[MACE-MPA-0 (machine-learned potential)] tetragonal BaTiO3 (P4mm, tetragonal): min. optical phonon freq. at Γ (imag. as negative) = -149.9 cm⁻¹
[vdW-DF-C09] Ge3C (P3m1, trigonal): min. optical phonon freq. at Γ (imag. as negative) = 77.39 cm⁻¹